{"formula": "monoclinic hafnium(IV) oxide", "sg": "P21/c", "case": "Co at an interstitial site (Co_i), total magnetic moment 0 μB for q = -1 and 1 μB for q = -2", "xc": "DD-r2SCAN", "remark": "one charge is never the lowest (negative U); such values missed their lab check", "lattice relaxation energy in charge state -1, starting from the relaxed structure of charge state -2 [eV]": 2.03}